Relaxed structures from a DFT study of these cases:
- a Si vacancy with added H near the interface of HfO2/SiO2 on Si(001)
- a Si vacancy near the interface of HfO2/SiO2 on Si(001)

They can include metastable forms and reference structures, such as a clean host or a free molecule. Learned potentials proposed many of the starting structures, and made any amorphous part.

A periodic cell (H5Hf33O130Si121, charge -1), relaxed in r2SCAN:
289
Lattice="10.8885 0 0 0 10.8885 0 1.0762 -0.3654 37.9438" pbc="T T T"
O 2.795 2.736 0.124
O 8.257 8.119 0.174
Si 3.981 3.852 0.29
Si 9.411 9.264 0.262
Si 1.539 1.734 0.415
Si 1.946 7.043 0.38
Si 4.038 9.389 0.429
Si 7.147 6.973 0.49
Si 7.451 1.794 0.578
Si 9.116 3.576 0.614
Si 0.178 8.138 1.55
Si 2.76 0.053 1.622
Si 8.424 0.012 1.72
Si 5.605 2.774 1.66
Si 2.967 5.457 1.726
Si 5.572 8.189 1.741
Si 8.241 5.387 1.802
Si 10.929 2.759 1.852
Si 4.189 1.384 2.993
Si 9.71 6.797 3.013
Si 1.457 9.533 3.007
Si 1.49 4.157 3.079
Si 4.277 6.803 3.134
Si 6.964 9.569 3.055
Si 9.718 1.295 3.201
Si 6.854 4.104 3.164
Si 5.558 0.035 4.387
Si 2.834 2.733 4.406
Si 8.272 2.703 4.447
Si 2.843 8.191 4.389
Si 8.325 8.164 4.394
Si 0.135 5.484 4.451
Si 5.569 5.462 4.549
Si 0.18 10.833 4.511
Si 1.493 1.376 5.838
Si 6.908 1.361 5.8
Si 4.176 4.069 5.817
Si 9.64 4.093 5.79
Si 1.492 6.846 5.782
Si 6.975 6.832 5.834
Si 9.653 9.504 5.822
Si 4.204 9.562 5.762
Si 2.821 5.46 7.131
Si 5.58 8.225 7.139
Si 2.876 0.025 7.181
Si 8.276 -0.001 7.157
Si 5.567 2.724 7.164
Si 10.941 2.715 7.191
Si 8.307 5.436 7.201
Si 11.016 8.155 7.173
Si 4.201 6.839 8.45
Si 1.445 4.108 8.479
Si 1.474 9.543 8.506
Si 4.26 1.365 8.556
Si 9.52 1.378 8.609
Si 6.914 4.065 8.557
Si 9.668 6.808 8.557
Si 6.949 9.55 8.551
Si 2.855 2.788 9.796
Si 5.58 5.527 9.81
Si 2.843 8.157 9.838
Si 10.965 -0.006 9.852
Si 10.99 5.411 9.903
Si 8.304 8.176 9.916
Si 5.629 0.021 9.953
Si 8.074 2.669 10.093
Si 1.526 1.359 11.071
Si 4.158 4.241 11.124
Si 9.586 4.057 11.246
Si 1.471 6.825 11.21
Si 4.283 9.459 11.167
Si 6.963 6.774 11.259
Si 9.624 9.567 11.301
Si 6.643 1.3 11.715
H 5.059 3.418 11.969
Si 2.972 0.061 12.37
Si 11.052 2.656 12.429
Si 2.915 5.587 12.591
Si 5.673 8.174 12.63
Si 11.034 8.176 12.593
Si 8.252 5.38 12.668
Si 8.308 -0.017 12.812
Si 4.643 1.283 13.549
Si 1.583 4.02 13.674
Si 1.692 9.541 13.698
Si 9.725 6.75 13.928
Si 9.849 1.357 13.989
Si 6.959 3.924 14.01
Si 4.317 6.865 14.056
Si 7.047 9.419 14.195
Si 2.91 2.513 14.86
Si 0.723 0.203 15.102
Si 11.016 5.163 15.07
Si 5.113 10.418 15.112
Si 8.776 3.043 15.207
Si 3.339 8.752 15.17
O 1.946 1.274 15.34
Si 5.962 5.659 15.285
Si 8.27 7.781 15.477
O 9.967 4.077 15.764
O 7.069 6.745 15.835
H 0.94 5.856 16.1
O 3.201 3.255 16.298
H 5.293 0.089 16.487
O 8.266 2.205 16.536
O 0.497 10.392 16.586
O 5.165 5.343 16.692
O 2.58 8.672 16.667
O 8.964 8.076 16.957
Si 1.39 9.393 17.516
Si 2.686 3.321 17.833
Si 7.955 2.721 18.02
O 6.576 3.561 17.965
O 1.168 3.942 18
O 10.159 5.917 17.994
Si 5.37 4.625 18.101
Si 9.878 7.505 18.169
O 11.29 8.288 18.174
O 2.73 1.835 18.455
O 9.32 3.47 18.537
O 3.89 4.133 18.588
Si 10.617 4.476 18.599
O 2.062 10.207 18.753
O 7.548 1.499 18.979
O 5.939 5.583 19.292
Si 2.152 0.756 19.487
O 9.109 7.733 19.622
O 0.653 1.288 19.869
O 6.748 10.07 19.982
O 10.85 4.717 20.187
Si 7.619 0.541 20.253
O 9.214 0.245 20.45
O 3.026 0.641 20.845
Si 6.425 5.187 20.782
Si 10.478 1.04 21.032
O 7.885 4.555 21.06
Si 9.263 7.987 21.213
Hf 6.057 8.795 21.289
O 5.338 4.15 21.444
O 6.42 6.655 21.503
O 7.156 1.202 21.649
O 10.404 8.97 21.618
O 3.31 5.768 21.659
Hf 9.795 4.476 21.762
O 10.094 2.42 21.883
O 4.201 8.242 21.889
O 7.909 8.548 22.033
O 9.394 6.577 22.072
O 1.601 7.707 22.145
O 2.886 3.163 22.167
Si 3.939 4.373 22.186
O 11.151 0.301 22.316
Si 3.065 7.194 22.363
O 5.47 10.266 22.565
Hf 3.186 1.054 22.761
O 11.332 4.815 23.131
Hf 0.751 9.249 23.12
Hf 7.629 6.621 23.304
O 2.649 9.972 23.27
Hf 6.627 0.853 23.522
O 4.943 1.953 23.565
O 1.642 1.832 23.741
O 3.887 4.605 23.848
O 6.51 5.006 23.823
Hf 10.485 1.559 23.927
O 8.901 4.866 23.941
O 8.457 1.988 24.004
O 3.39 7.213 24.041
O 5.929 7.611 24.034
Hf 4.492 9.196 24.108
Hf 1.89 3.843 24.166
Hf 10.464 6.041 24.711
O 11.502 7.841 24.652
O 10.674 10.622 24.716
O 8.76 7.452 24.771
O 6.258 10.154 24.889
Hf 7.552 3.612 25.005
Hf 5.082 5.932 24.981
O 3.755 0.348 25.063
O 11.034 3.08 25.249
O 6.619 1.679 25.536
O 1.413 5.491 25.454
Hf 4.577 2.206 25.705
O 2.755 3.024 25.899
O 5.629 4.019 25.935
Hf 2.192 7.327 26.002
O 3.749 8.782 26.017
O 6.726 6.289 26.327
O 3.792 6.03 26.503
O 8.641 9.775 26.509
O 9.821 6.005 26.592
Hf 6.862 -0.231 26.747
O 1.489 0.785 26.843
Hf 8.332 7.59 26.765
Hf 10.559 10.435 26.772
O 8.028 3.767 26.905
O 1.314 9.131 26.86
Hf 3.057 10.484 26.893
O 9.952 1.463 27.034
Hf 0.966 2.724 27.145
O 4.72 0.912 27.351
O 6.52 8.841 27.556
Hf 6.535 4.923 27.885
O 10.003 7.949 28.009
O 1.972 6.913 28.062
O 7.29 1.144 28.189
O 10.417 3.923 28.196
O 2.26 3.799 28.314
Hf 8.903 2.506 28.376
O 4.924 3.69 28.458
Hf 3.406 5.476 28.488
O 8.053 6.178 28.539
Hf 9.983 5.864 28.738
O 5.246 6.405 28.844
O 2.8 9.729 28.863
O 10.643 10.341 28.86
Hf 0.858 8.52 28.969
Hf 5.613 1.889 29.199
O 0.935 1.875 29.342
O 7.315 3.474 29.399
Hf 5.773 8.346 29.379
O 5.426 10.509 29.666
O 3.738 1.524 29.889
O 11.089 6.946 30.105
Hf 2.362 2.982 30.196
O 9.294 1.889 30.271
O 2.912 5.125 30.373
O 7.384 8.212 30.361
Hf 3.62 10.381 30.52
Hf 10.908 0.496 30.576
O 9.545 4.675 30.731
O 4.418 8.49 30.889
O 0.928 9.371 30.879
O 5.854 2.516 31.237
Hf 7.935 3.254 31.391
O 1.948 0.868 31.594
O 1.057 3.7 31.649
Si 7.713 8.406 31.931
Si 10.579 4.515 31.954
O 3.503 3.391 32.062
O 7.069 4.935 32.066
Hf 11.166 7.881 32.137
O 9.174 7.841 32.184
O 9.885 0.096 32.268
O 2.394 7.226 32.251
O 7.469 9.954 32.307
Si 4.831 2.609 32.51
Hf 2.517 5.196 32.454
O 7.812 1.71 32.612
O 11.237 5.827 32.616
O 6.503 7.594 32.749
O 3.205 9.847 32.697
Si 8.412 0.251 32.916
O 4.255 1.124 32.873
O 4.718 5.954 32.93
Si 2.74 0.485 32.988
Hf 4.052 7.964 32.958
O 9.751 3.607 33.056
Si 6.368 5.942 33.083
O 5.425 3.325 33.849
O 11.169 8.732 33.926
O 1.905 0.786 34.3
O 2.433 5.208 34.413
O 8.253 0.076 34.539
O 7.166 5.834 34.499
Si 9.962 3.447 34.723
O 3.405 7.621 34.81
O 11.486 2.891 35.057
O 8.761 2.519 35.237
O 9.231 7.468 35.228
O 3.462 2.536 35.315
O 9.616 4.921 35.274
Si 1.929 1.958 35.437
Si 5.088 2.8 35.377
Si 2.424 6.46 35.439
Si 10.726 8.144 35.358
O 6.175 1.571 35.505
Si 8.459 6.063 35.473
Si 7.79 1.249 35.554
O 11.801 6.986 35.704
O 5.401 3.799 36.625
O 10.769 9.216 36.606
O 1.82 1.266 36.894
O 2.829 5.89 36.905
O 7.825 5.993 36.964
O 8.125 0.793 37.054
H 10.662 3.617 37.216
H 5.759 9.597 37.158
O 4.029 7.892 37.887

A periodic cell (H5Hf33O130Si121, charge -3, net moment 2 μB), relaxed in r2SCAN:
289
Lattice="10.8885 0 0 0 10.8885 0 1.0762 -0.3654 37.9438" pbc="T T T"
O 2.829 2.741 0.121
O 8.293 8.121 0.169
Si 4.012 3.862 0.283
Si 9.44 9.274 0.254
Si 1.572 1.741 0.419
Si 1.98 7.056 0.374
Si 4.079 9.396 0.43
Si 7.176 6.982 0.491
Si 7.486 1.8 0.568
Si 9.155 3.582 0.61
Si 0.215 8.152 1.541
Si 2.799 0.059 1.621
Si 5.645 2.782 1.647
Si 8.46 0.021 1.714
Si 3.002 5.467 1.719
Si 5.61 8.2 1.749
Si 8.277 5.392 1.796
Si 0.078 2.767 1.857
Si 4.242 1.39 2.983
Si 9.753 6.802 3.004
Si 1.497 9.537 3.006
Si 1.534 4.162 3.079
Si 4.315 6.807 3.134
Si 7.009 9.577 3.058
Si 9.756 1.297 3.201
Si 6.894 4.105 3.159
Si 5.602 0.041 4.39
Si 2.893 2.74 4.394
Si 8.313 2.707 4.447
Si 0.179 5.492 4.449
Si 2.883 8.195 4.393
Si 8.374 8.169 4.39
Si 5.613 5.465 4.544
Si 0.225 10.839 4.511
Si 1.566 1.379 5.815
Si 6.954 1.365 5.807
Si 4.22 4.079 5.821
Si 9.69 4.094 5.785
Si 7.023 6.831 5.823
Si 1.534 6.85 5.791
Si 9.7 9.505 5.823
Si 4.251 9.56 5.766
Si 2.867 5.47 7.147
Si 5.631 8.216 7.136
Si 2.925 0.027 7.183
Si 8.328 -0.001 7.158
Si 5.607 2.731 7.167
Si 11.026 2.716 7.156
Si 8.352 5.438 7.195
Si 11.061 8.159 7.185
Si 1.492 4.11 8.49
Si 4.253 6.844 8.473
Si 1.529 9.541 8.521
Si 6.983 9.549 8.546
Si 4.304 1.367 8.562
Si 9.629 1.387 8.557
Si 6.972 4.062 8.551
Si 9.708 6.807 8.563
Si 2.894 2.783 9.814
Si 5.622 5.506 9.826
Si 5.699 0.043 9.948
Si 11.019 -0.006 9.861
Si 11.033 5.418 9.918
Si 2.907 8.181 9.873
Si 8.337 8.176 9.918
Si 8.187 2.637 10.007
Si 1.567 1.359 11.105
Si 9.613 4.052 11.236
Si 4.197 4.226 11.156
Si 1.516 6.834 11.227
Si 4.326 9.521 11.208
Si 6.984 6.782 11.267
Si 9.659 9.566 11.308
Si 6.762 1.403 11.584
H 5.079 3.383 12
Si 11.063 2.653 12.443
Si 3.019 0.109 12.454
Si 2.93 5.563 12.609
Si 5.681 8.179 12.644
Si 11.065 8.182 12.608
Si 8.253 5.363 12.665
Si 8.298 -0.001 12.754
Si 4.603 1.363 13.718
Si 1.589 4.001 13.709
Si 1.692 9.575 13.729
Si 9.719 6.753 13.914
Si 9.815 1.345 13.974
Si 6.92 3.936 14.009
Si 4.306 6.872 14.068
Si 7.029 9.46 14.188
Si 2.84 2.458 14.95
Si 0.648 0.19 15.148
Si 10.994 5.159 15.064
Si 8.743 3.042 15.187
Si 3.32 8.752 15.205
Si 5.086 10.422 15.173
Si 5.96 5.68 15.296
O 1.771 1.328 15.495
Si 8.266 7.807 15.459
O 9.94 4.068 15.747
O 7.052 6.789 15.832
H 0.906 5.843 16.11
O 3.171 3.255 16.355
O 8.237 2.203 16.521
H 5.331 -0.03 16.584
O 11.304 10.322 16.606
O 5.168 5.362 16.71
O 2.547 8.658 16.698
O 8.977 8.069 16.943
Si 1.355 9.376 17.547
Si 2.667 3.318 17.886
Si 7.922 2.701 18.009
O 6.541 3.54 17.965
O 1.14 3.919 18.038
O 10.131 5.89 17.99
Si 5.354 4.625 18.111
Si 9.86 7.48 18.168
O 11.277 8.257 18.223
O 2.749 1.844 18.533
O 9.286 3.446 18.538
O 3.869 4.163 18.613
Si 10.583 4.454 18.613
O 2.031 10.22 18.763
O 7.504 1.467 18.952
O 5.947 5.565 19.306
Si 2.161 0.748 19.547
O 9.064 7.684 19.61
O 0.664 1.292 19.918
O 6.752 10.011 19.937
Si 7.629 0.481 20.202
O 10.811 4.706 20.197
O 9.233 0.206 20.336
Si 6.419 5.158 20.799
O 3.015 0.61 20.906
Si 10.441 1.01 21.023
O 7.874 4.528 21.086
Si 9.258 7.948 21.196
Hf 6.055 8.759 21.269
O 5.33 4.124 21.452
O 6.41 6.628 21.516
O 10.428 8.912 21.549
O 7.226 1.113 21.625
O 3.314 5.726 21.703
Hf 9.791 4.442 21.793
O 10.043 2.387 21.867
O 4.19 8.208 21.89
O 7.912 8.525 22.019
O 9.387 6.551 22.079
O 1.591 7.662 22.146
O 2.868 3.141 22.174
Si 3.94 4.328 22.221
O 11.018 0.242 22.332
Si 3.055 7.16 22.373
O 5.502 10.206 22.543
Hf 3.191 1.086 22.849
Hf 0.732 9.22 23.097
O 11.322 4.767 23.152
Hf 7.623 6.605 23.309
O 2.612 9.938 23.264
O 5.061 1.945 23.437
Hf 6.664 0.806 23.498
O 1.533 1.795 23.713
O 6.492 5 23.838
Hf 10.429 1.524 23.933
O 3.915 4.535 23.893
O 8.424 1.997 23.993
O 8.88 4.857 23.954
O 3.379 7.182 24.049
O 5.916 7.597 24.029
Hf 4.47 9.179 24.07
Hf 1.894 3.749 24.214
O 11.482 7.819 24.636
Hf 10.47 6.007 24.71
O 10.626 10.59 24.732
O 8.745 7.453 24.769
O 6.2 10.138 24.888
O 3.724 0.372 24.971
Hf 7.512 3.595 25.005
Hf 5.067 5.938 24.991
O 10.981 3.058 25.277
O 6.578 1.675 25.511
Hf 4.492 2.284 25.512
O 1.401 5.485 25.471
O 2.669 3.028 26.013
O 5.611 4.048 25.979
Hf 2.167 7.334 25.995
O 3.709 8.807 25.987
O 6.696 6.322 26.336
O 3.778 6.054 26.52
O 8.569 9.799 26.511
O 9.803 6.016 26.596
Hf 6.763 -0.191 26.73
Hf 8.297 7.621 26.747
O 1.428 0.778 26.844
O 1.274 9.131 26.848
Hf 10.502 10.413 26.772
Hf 3.039 10.536 26.835
O 7.998 3.781 26.903
O 9.899 1.446 27.054
Hf 0.917 2.723 27.164
O 4.682 0.914 27.302
O 6.466 8.86 27.552
Hf 6.494 4.941 27.877
O 9.977 7.99 27.981
O 1.938 6.925 28.063
O 7.235 1.16 28.194
O 10.359 3.929 28.214
Hf 8.849 2.511 28.358
O 2.17 3.859 28.364
O 4.859 3.747 28.502
Hf 3.38 5.492 28.493
O 8.028 6.195 28.535
Hf 9.953 5.883 28.708
O 2.774 9.745 28.818
O 5.221 6.433 28.853
Hf 0.845 8.539 28.945
O 10.613 10.349 28.877
Hf 5.54 1.908 29.141
O 0.912 1.886 29.358
O 7.267 3.494 29.387
Hf 5.743 8.371 29.365
O 5.37 10.523 29.659
O 3.687 1.533 29.879
O 11.045 6.978 30.097
Hf 2.337 3.008 30.199
O 9.256 1.9 30.266
O 2.906 5.165 30.398
O 7.36 8.249 30.351
Hf 3.557 10.385 30.491
Hf 10.88 0.515 30.566
O 9.508 4.68 30.752
O 4.375 8.502 30.883
O 0.957 9.389 30.869
O 5.823 2.517 31.22
Hf 7.896 3.261 31.36
O 1.924 0.884 31.609
O 1.036 3.722 31.655
Si 7.694 8.435 31.917
Si 10.551 4.53 31.963
O 3.483 3.406 32.072
O 7.05 4.944 32.069
Hf 11.153 7.9 32.108
O 9.158 7.882 32.178
O 9.862 0.104 32.265
O 2.371 7.241 32.26
O 7.438 9.978 32.31
Hf 2.491 5.212 32.45
Si 4.815 2.62 32.5
O 7.796 1.735 32.618
O 11.211 5.848 32.613
O 6.493 7.612 32.74
O 3.192 9.862 32.706
Si 8.391 0.273 32.909
O 4.24 1.144 32.891
O 4.711 5.973 32.94
Hf 4.037 7.982 32.939
Si 2.729 0.499 32.989
O 9.757 3.617 33.081
Si 6.359 5.961 33.08
O 5.421 3.333 33.841
O 11.168 8.74 33.914
O 1.904 0.799 34.311
O 2.426 5.225 34.417
O 8.248 0.093 34.535
O 7.169 5.857 34.495
Si 9.967 3.462 34.736
O 3.402 7.645 34.807
O 11.491 2.903 35.078
O 9.235 7.483 35.228
O 8.769 2.532 35.258
O 3.466 2.554 35.324
O 9.616 4.934 35.293
Si 10.732 8.158 35.347
Si 1.937 1.97 35.445
Si 5.093 2.815 35.369
Si 2.429 6.48 35.433
O 6.181 1.587 35.512
Si 8.46 6.08 35.472
Si 7.795 1.261 35.556
O 11.805 7.003 35.71
O 5.415 3.817 36.615
O 10.779 9.234 36.595
O 1.841 1.275 36.904
O 2.845 5.911 36.898
O 7.828 6.017 36.965
O 8.138 0.793 37.052
H 10.713 3.631 37.219
H 5.802 9.602 37.16
O 4.076 7.896 37.882

A periodic cell (H5Hf33O130Si121, charge -3, net moment 2 μB), relaxed in r2SCAN:
289
Lattice="10.8885 0 0 0 10.8885 0 1.0762 -0.3654 37.9438" pbc="T T T"
O 2.847 2.737 0.107
O 8.311 8.119 0.16
Si 9.454 9.277 0.248
Si 4.026 3.864 0.275
Si 1.588 1.742 0.414
Si 1.997 7.059 0.369
Si 4.097 9.395 0.419
Si 7.192 6.983 0.488
Si 7.502 1.806 0.561
Si 9.175 3.584 0.6
Si 0.234 8.157 1.533
Si 2.82 0.06 1.612
Si 5.666 2.791 1.637
Si 8.475 0.025 1.704
Si 3.02 5.469 1.71
Si 5.628 8.202 1.742
Si 0.097 2.772 1.849
Si 8.3 5.394 1.787
Si 4.268 1.392 2.969
Si 9.778 6.802 2.994
Si 1.521 9.536 2.998
Si 7.029 9.58 3.047
Si 6.919 4.107 3.149
Si 1.557 4.164 3.071
Si 4.336 6.805 3.126
Si 9.777 1.298 3.189
Si 5.623 0.041 4.381
Si 2.924 2.743 4.379
Si 8.339 2.709 4.436
Si 0.207 5.495 4.44
Si 2.905 8.191 4.386
Si 8.397 8.173 4.373
Si 5.639 5.467 4.535
Si 0.246 10.841 4.496
Si 1.597 1.377 5.791
Si 6.978 1.367 5.792
Si 4.246 4.083 5.812
Si 9.723 4.095 5.774
Si 1.562 6.847 5.791
Si 7.048 6.842 5.808
Si 9.726 9.503 5.809
Si 4.276 9.556 5.755
Si 8.357 0 7.139
Si 11.086 2.729 7.137
Si 5.65 8.207 7.131
Si 2.94 0.02 7.163
Si 5.631 2.73 7.154
Si 2.901 5.474 7.151
Si 8.385 5.452 7.169
Si 11.087 8.161 7.179
Si 4.301 1.37 8.532
Si 9.703 1.376 8.508
Si 1.556 4.098 8.504
Si 6.997 4.091 8.51
Si 4.294 6.827 8.49
Si 1.56 9.532 8.521
Si 7.008 9.552 8.525
Si 9.737 6.806 8.557
Si 5.695 0.047 9.902
Si 11.057 -0.007 9.862
Si 8.273 2.665 9.896
Si 2.985 2.806 9.856
Si 5.604 5.43 9.856
Si 11.089 5.426 9.904
Si 2.945 8.176 9.877
Si 8.353 8.178 9.902
Si 1.608 1.37 11.098
Si 9.666 4.045 11.197
Si 1.597 6.79 11.245
Si 6.966 6.79 11.223
Si 4.342 9.544 11.218
Si 4.487 3.953 11.287
Si 9.669 9.567 11.3
Si 6.809 1.5 11.382
Si 11.085 2.647 12.441
Si 3.027 0.121 12.482
Si 3.056 5.417 12.542
Si 8.328 5.429 12.577
Si 5.681 8.174 12.642
Si 11.1 8.169 12.604
Si 8.236 0.045 12.692
H 6.167 3.131 13.643
Si 1.614 3.994 13.705
Si 1.688 9.59 13.749
Si 9.795 1.31 13.927
Si 4.487 1.357 13.856
Si 9.737 6.767 13.938
Si 4.253 6.864 14.03
Si 7.115 4.175 14.169
Si 6.991 9.504 14.168
Si 2.732 2.41 15.023
Si 11.032 5.162 15.061
Si 0.586 0.168 15.173
Si 8.838 2.983 15.236
Si 3.284 8.718 15.222
Si 5.033 10.386 15.232
Si 5.883 5.809 15.348
Si 8.258 7.866 15.452
O 1.574 1.39 15.619
O 10.002 4.043 15.756
O 7.018 6.879 15.842
H 0.924 5.847 16.122
O 3.115 3.261 16.387
O 8.282 2.163 16.553
O 11.233 10.25 16.601
H 5.327 -0.155 16.659
O 2.496 8.611 16.71
O 5.119 5.444 16.753
O 8.97 8.094 16.94
Si 1.315 9.349 17.556
Si 2.637 3.326 17.921
O 6.525 3.562 17.855
Si 7.897 2.714 18.015
O 10.091 5.895 17.979
O 1.115 3.935 18.083
Si 5.337 4.631 18.112
Si 9.827 7.484 18.176
O 11.249 8.244 18.269
O 2.731 1.856 18.573
O 9.249 3.469 18.554
O 3.862 4.162 18.628
Si 10.552 4.474 18.631
O 2.001 10.229 18.741
O 7.43 1.523 18.987
O 5.964 5.53 19.314
Si 2.131 0.739 19.556
O 9.015 7.679 19.611
O 0.636 1.283 19.928
O 6.715 10.031 19.942
Si 7.588 0.501 20.21
O 10.77 4.742 20.211
O 9.195 0.231 20.313
Si 6.403 5.152 20.822
O 2.98 0.586 20.917
Si 10.404 1.013 21.026
O 7.852 4.519 21.12
Si 9.23 7.95 21.195
Hf 6.03 8.768 21.274
O 5.305 4.122 21.463
O 6.388 6.631 21.518
O 10.409 8.909 21.53
O 7.205 1.115 21.644
O 3.291 5.726 21.703
Hf 9.77 4.445 21.814
O 10.021 2.393 21.869
O 4.167 8.209 21.889
O 7.888 8.535 22.021
O 9.36 6.559 22.086
O 1.568 7.661 22.146
O 2.848 3.136 22.175
Si 3.914 4.328 22.226
O 10.96 0.234 22.338
Si 3.033 7.161 22.374
O 5.472 10.212 22.55
Hf 3.172 1.082 22.854
Hf 0.704 9.216 23.094
O 11.306 4.77 23.162
Hf 7.602 6.612 23.316
O 2.581 9.935 23.27
O 5.042 1.947 23.447
Hf 6.642 0.804 23.513
O 1.507 1.788 23.706
O 6.472 5.004 23.838
Hf 10.404 1.519 23.942
O 3.888 4.539 23.896
O 8.403 1.999 24
O 8.861 4.86 23.962
O 3.356 7.183 24.049
O 5.893 7.6 24.032
Hf 4.443 9.179 24.076
Hf 1.873 3.742 24.22
O 11.462 7.817 24.637
Hf 10.451 6.008 24.719
O 10.606 10.585 24.738
O 8.725 7.456 24.776
O 6.178 10.134 24.896
O 3.703 0.368 24.971
Hf 7.49 3.596 25.007
Hf 5.046 5.938 24.992
O 10.965 3.054 25.282
O 6.559 1.672 25.52
Hf 4.473 2.28 25.519
O 1.382 5.483 25.479
O 2.65 3.023 26.018
O 5.59 4.046 25.976
Hf 2.147 7.331 25.997
O 3.691 8.804 25.992
O 6.679 6.317 26.336
O 3.76 6.053 26.521
O 8.548 9.8 26.517
O 9.784 6.015 26.602
Hf 6.74 -0.195 26.739
O 1.409 0.775 26.846
Hf 8.277 7.622 26.754
O 1.255 9.127 26.85
Hf 10.481 10.409 26.777
Hf 3.018 10.531 26.839
O 7.98 3.779 26.903
O 9.882 1.443 27.057
Hf 0.9 2.72 27.172
O 4.664 0.907 27.303
O 6.452 8.85 27.554
Hf 6.478 4.939 27.879
O 9.958 7.99 27.985
O 1.924 6.925 28.066
O 7.219 1.158 28.197
O 10.342 3.927 28.215
Hf 8.832 2.51 28.359
O 2.154 3.858 28.367
O 4.844 3.742 28.5
Hf 3.363 5.492 28.495
O 8.009 6.195 28.539
Hf 9.935 5.881 28.713
O 2.756 9.744 28.819
O 5.206 6.428 28.854
Hf 0.829 8.537 28.947
O 10.598 10.348 28.881
Hf 5.528 1.908 29.144
O 0.902 1.885 29.357
O 7.255 3.495 29.388
Hf 5.732 8.365 29.369
O 5.357 10.515 29.655
O 3.677 1.529 29.88
O 11.032 6.975 30.097
Hf 2.328 3.006 30.201
O 9.245 1.901 30.265
O 2.898 5.16 30.4
O 7.352 8.245 30.353
Hf 3.546 10.379 30.491
Hf 10.87 0.514 30.569
O 9.499 4.681 30.75
O 4.362 8.496 30.881
O 0.946 9.386 30.87
O 5.813 2.515 31.218
Hf 7.886 3.26 31.362
O 1.914 0.881 31.609
O 1.026 3.719 31.653
Si 7.686 8.434 31.919
Si 10.542 4.527 31.961
O 3.474 3.402 32.073
O 7.043 4.944 32.067
Hf 11.145 7.896 32.111
O 9.15 7.881 32.179
O 9.852 0.104 32.265
O 2.364 7.237 32.26
O 7.429 9.977 32.309
Si 4.807 2.617 32.5
Hf 2.483 5.208 32.453
O 7.785 1.732 32.617
O 11.204 5.845 32.613
O 6.484 7.611 32.741
O 3.184 9.859 32.702
Si 8.381 0.271 32.91
O 4.234 1.139 32.887
O 4.705 5.97 32.942
Hf 4.03 7.978 32.94
Si 2.722 0.496 32.988
O 9.747 3.613 33.077
Si 6.354 5.96 33.082
O 5.42 3.329 33.836
O 11.167 8.739 33.911
O 1.9 0.796 34.311
O 2.42 5.223 34.417
O 8.241 0.091 34.534
O 7.168 5.857 34.494
Si 9.964 3.459 34.733
O 3.396 7.644 34.806
O 11.489 2.9 35.07
O 9.235 7.484 35.223
O 8.766 2.531 35.254
O 3.465 2.556 35.316
O 9.616 4.933 35.286
Si 10.732 8.159 35.346
Si 1.936 1.97 35.443
Si 5.092 2.814 35.367
Si 2.425 6.479 35.434
O 6.178 1.585 35.511
Si 8.461 6.08 35.469
Si 7.792 1.26 35.556
O 11.801 7.001 35.708
O 5.421 3.821 36.605
O 10.786 9.238 36.587
O 1.848 1.276 36.901
O 2.849 5.912 36.896
O 8.142 0.792 37.049
O 7.835 6.017 36.964
H 5.821 9.599 37.148
H 10.735 3.634 37.21
O 4.096 7.893 37.869
